| formula | symmetry | system | method | remark | result | experiment |
|---|---|---|---|---|---|---|
| PdTl4I2 | I4/mmm | - | r2SCAN+rVV10 | - | crystallographic density Dx 7.84 g/cm3; energy above the convex hull of competing phases 104 meV per atom; crystal binding energy relative to isolated atoms 2.78 eV atom⁻¹; DOS at EF 0.09 per eV per atom | - |
| Cr2S2ICl | Pmm2, orthorhombic | - | hybrid DFT (HSE06) | - | theoretical smallest direct gap 1.43 eV | - |
| Y2PI2 | P-3m1, trigonal | - | DFT (r2SCAN) | - | 300 K resistivity of 8-nm-wide square nanowires calculated with the r²SCAN functional 41.6 uOhm cm | - |
| SrCaSe2S2 | F222, orthorhombic | - | HSE06+D3 | - | theoretical smallest direct gap 2.82 eV; crystallographic density Dx 4.19 g/cm3; energy above the convex hull of competing phases 75 meV per atom | - |
| cubic CsSnBr3 | - | - | r2SCAN+rVV10 | without LO-TO splitting | highest-frequency Γ mode without LO–TO splitting 58 cm-1 | - |
| LiCuGa | P6_3/mmc, hexagonal | - | DFT (r2SCAN) | - | net spin moment 0.00 μB/atom | - |
| α-LiNH2 | I-4 | - | DFT (r2SCAN) | - | ion-clamped dielectric constant 2.60; wavenumber of the lowest optical phonon at the Γ point 119 cm-1; highest Γ-point phonon frequency including LO–TO splitting 3507 cm-1 | - |
| LaBiPo | P4/nmm | - | r2SCAN+rVV10 | - | crystallographic density Dx 9.15 g/cm3; energy above the convex hull of competing phases -92 meV per atom; crystal binding energy relative to isolated atoms 4.32 eV atom⁻¹; DOS at EF 0.23 per eV per atom | - |
| ordered Cs0.75K0.25I | Pm-3m, cubic | - | r2SCAN+rVV10 | - | orientation-averaged dn/dp 42.32 10⁻³ per GPa; maximum acousto-optic figure of merit M2 for longitudinal waves 46.71 10⁻¹⁵ s³/kg; Brillouin figure (n⁷p²/ρv)_max 331.9 10⁻⁹ m² s/kg | - |
| CaNi2P2 | I4/mmm, tetragonal | - | DFT (r2SCAN) | - | crystallographic density Dx 5.17 g/cm3; energy above the convex hull of competing phases -48 meV per atom; crystal binding energy relative to isolated atoms 4.56 eV atom⁻¹; DOS at EF 0.41 per eV per atom | - |
| Ti2B2C | P6_3/mmc, hexagonal | - | DFT (r2SCAN) | - | crystallographic density Dx 4.67 g/cm3; crystal binding energy relative to isolated atoms 6.92 eV atom⁻¹; DOS at EF 0.108 per eV per atom | - |
| BaPtGe3 | I4mm, tetragonal | - | DFT (PBEsol) | - | electron–phonon coupling constant times mean square phonon energy 98 meV²; logarithmically averaged phonon energy ħω_log 14.3 meV | - |
| LiTlCaO3 | C2/m, monoclinic | - | DFT (r2SCAN) | - | mean atomic volume 12.7 A^3/atom | - |
| AsTeI | P3m1, trigonal | - | r2SCAN+D4 | - | mean atomic volume 32.3 A^3/atom | - |
| CsHfIO6 | P312, trigonal | - | derived from perturbation theory for the dielectric response (r2SCAN) | - | highest principal index of refraction 1.79; largest principal Born effective charge of Hf 5.56 e | - |
| ScInS2Cl2 | Pmm2 | - | r2SCAN+rVV10 | - | crystallographic density Dx 3.47 g/cm3; crystal binding energy relative to isolated atoms 4.29 eV atom⁻¹ | - |
| MgMnSeS | P4/nmm, tetragonal | - | DFT (r2SCAN) | - | theoretical band-gap energy 1.71 eV | - |
| Mg2Ir3Si | P6_3/mmc, hexagonal | - | DFT (PBEsol) | - | crystallographic density Dx 11.85 g/cm3; DOS at EF 0.65 per eV per atom | - |
| Zn7BeSi4O16 | P2, monoclinic | - | r2SCAN, of the electrons alone, at long wavelengths | - | RI 1.789; linear birefringence 0.021 | - |
| ScMg7 | R-3m, rhombohedral | - | DFT (r2SCAN) | - | formation energy from the elements 0.00 eV atom⁻¹ | - |
| Y2Pd6B | P4/mmm | - | r2SCAN, from the Fermi surface | - | average Drude plasma frequency 3.05 eV | - |
| LiHCl2 | Pmn21 | - | DFT (r2SCAN) | - | crystallographic density Dx 1.93 g/cm3; energy above the convex hull of competing phases 16 meV per atom; crystal binding energy relative to isolated atoms 2.94 eV atom⁻¹ | - |
| LiUSiO5 | P2_1/c, monoclinic | - | DFT (r2SCAN) | - | formation energy from the elements -3.13 eV atom⁻¹ | - |
| Ge2O3Te | Ima2, orthorhombic | - | DFT (r2SCAN) | - | formation energy from the elements -1.26 eV atom⁻¹ | - |
| Ca2TlGa | Fm-3m, cubic | - | DFT (PBE) | - | crystallographic density Dx 5.38 g/cm3; energy above the convex hull of competing phases 31 meV per atom; crystal binding energy relative to isolated atoms 2.54 eV atom⁻¹; DOS at EF 0.46 per eV per atom | - |
| Na2PdSn3 | P4/mmm, tetragonal | - | r2SCAN+rVV10, from the optical spectrum | - | ωp,intra 5.96 eV | - |
| MgCN2 | R3m | - | DFT (r2SCAN) | - | formation energy from the elements -0.58 eV atom⁻¹ | MgCN2 (R-3m): formation enthalpy = -0.6537 eV/atom |
| RbNaSiO3 | Cmce, orthorhombic | - | a symmetry test for piezoelectricity | - | absolute c-axis piezoelectric strain coefficient d33 0.0 pC/N; highest piezoelectric coupling k² for thickness-longitudinal vibration 0.0 %; largest d33 over all crystal orientations 0.0 pC/N; maximum longitudinal piezoelectric stress coefficient 0.00 C/m²; largest thin-film transverse piezoelectric coefficient e31,f 0.00 C/m²; maximum longitudinal piezoelectric voltage coefficient 0 mV m/N | - |
| H3IO3·H2O | P2_1, monoclinic | - | r2SCAN+D4 | - | mean atomic volume 11.9 A^3/atom | - |
| LuPt2Zn3 | P6/mmm, hexagonal | - | DFT (r2SCAN) | - | crystallographic density Dx 12.67 g/cm3; energy above the convex hull of competing phases 8 meV per atom; crystal binding energy relative to isolated atoms 4.12 eV atom⁻¹; DOS at EF 0.47 per eV per atom | - |
| RbAu5 | P6/mmm | - | r2SCAN+rVV10 | - | crystallographic density Dx 13.78 g/cm3; energy above the convex hull of competing phases -39 meV per atom; crystal binding energy relative to isolated atoms 3.50 eV atom⁻¹; DOS at EF 0.21 per eV per atom | - |
| AuPH2 | P4222 | start: r²SCAN | GW (G0W0 from r2SCAN) | - | theoretical band-gap energy 1.63 eV | - |